Computed values

With r2SCAN, we obtain for Zn-doped GaAs (F-43m, 6.25% of Ga sites substituted, 1.4×10²¹ cm⁻³) (periodically doped with neutral impurities, r2SCAN cell parameters from before doping, excluding SOC) (remark: not checked against measurements) a hole–dopant scattering potential (rms matrix element × cell volume) for states 0.78 Å⁻¹ apart and 0.29 eV from the band edge of 61 eV Å³.